Calculated properties

CaAg2SiSe2S2 (C2) | optB86b-vdW | energy of mixing from CaAg2SiSe4 and CaAg2SiS4 in the I222 structure: 5.619 meV/atom